First-principles data

Formula	System	Method	d(H–Sn) to the closest Sn atom [angstrom]	Spring constant for stretching between hydrogen and the closest tin atom [eV/Å²]	Hydrogen–oxygen separation for the 5th to 6th closest neighbouring oxygen atoms [angstrom]	Bond-stretching force constant k between H and its 5th through 6th closest O atoms [eV/Å²]	Hydrogen–tin separation for the 2nd to 3rd closest neighbouring tin atoms [angstrom]	H–Sn stretching force constant for the 2nd to 3rd nearest Sn atoms [eV/Å²]
rutile SnO2	H at an interstitial site, charge +1	r2SCAN	2.43	2.5	2.49	-0.4	2.59	1.8